compound & space group & method & remark & highest optical phonon frequency at Γ [cm^-1] \\
\hline
Al$_2$Ba$_3$N$_4$ & C2/c & DFT (r2SCAN) & without LO-TO splitting & 705 \\
Tl$_2$Mn(H$_2$P$_2$O$_7$)$_2$·2H$_2$O & P$\bar{1}$ & r2SCAN+U & without LO-TO splitting & 3410 \\